r2SCAN+rVV10 gives (001)-oriented polar orthorhombic Hf<sub>0.5</sub>Zr<sub>0.5</sub>O<sub>2</sub> (space group Pca2_1) between short-circuited nitrogen-terminated HfN(111) electrodes (8-cation-layer ordered-alloy film, NaCl-type HfN coherently strained to it, single domain, atomically abrupt interfaces, cubic fluorite as the polarization reference) (remark: not checked against measurements) a bulk value of the average out-of-plane cation–anion polar shift of 0.29 Å.
r2SCAN+rVV10 gives a shorted capacitor of polar (Pca21) Hf0.5Zr0.5O2 (001) between Si-ended CoSi2(001) electrodes (8 cation planes thick, ordered alloy, fluorite-type CoSi2 strained to fit the film, abrupt single-domain model, polarization counted from cubic fluorite, with 1/2 F added for each outermost cation at its top interface, polarized away from the top interface) (remark: not checked against measurements) a bulk value of the average out-of-plane cation–anion polar shift of 0.29 Å.
r2SCAN+rVV10 gives a wurtzite-phase Al<sub>0.67</sub>Sc<sub>0.33</sub>N(0001) layer between two platinum (111) contacts held at the same potential (8 cation planes thick, ordered alloy with zigzag chains of the rarer cation, fcc Pt strained to fit the film, single domain, with 1/3 F added for each outermost cation at its top interface, polarized away from the top interface) (remark: not checked against measurements) a bulk value of the average out-of-plane cation–anion polar shift of 0.50 Å.